Co4PdSc5 in P4/mmm, no. 123, -1% biaxial strain in the (001) plane / N12 / DOS within ~0.2 eV of EF 0.492 states/eV per atom / mean in-plane stress σ∥ (positive = tensile) -2.113 GPa
Hg3Mg3Se4Te2 in P3m1, no. 156 / r2SCAN meta-GGA / lowest ω_opt(Γ) (< 0 if imaginary) 13.71 1/cm